Within r²SCAN, platinum on the titanium site (Pt_Ti) in Pb2ZrTiO6 (lead zirconium titanium oxide) [R3m, No. 160] (remark: this charge state isn't settled) is found to have a Bader charge of the Pt atom (defect charge +4) of 1.87 e.

Within r²SCAN, Pt on Al's site in luzonite Ga3AlAs4 [P-43m] (an ordered alloy) is found to have a Bader charge of the Pt atom (defect charge +2) of -0.30 e and a Bader charge of the Pt atom (defect charge -2) of -0.49 e.

A platinum interstitial (Pt_i) in zincblende CdS [F-43m, No. 216] was studied in r²SCAN, where its Bader charge of the Pt atom (defect charge +2) equals 0.18 e, its Bader charge of the Pt atom (defect charge +1) equals -0.10 e and its Bader charge of the Pt atom (defect charge 0) equals -0.30 e.

Platinum on the lanthanum site (Pt_La) in cubic La2O3 [Ia-3, No. 206] (Wyckoff 24d, CN = 6 (O), d_avg = 2.45 Å) was studied in r²SCAN, where its Bader charge of the Pt atom (defect charge +4) equals 2.04 e, its Bader charge of the Pt atom (defect charge +3) equals 1.93 e, its Bader charge of the Pt atom (defect charge +2) equals 1.73 e, its Bader charge of the Pt atom (defect charge +1) equals 1.51 e, its Bader charge of the Pt atom (defect charge 0) equals 1.06 e and its Bader charge of the Pt atom (defect charge -1) equals 0.75 e.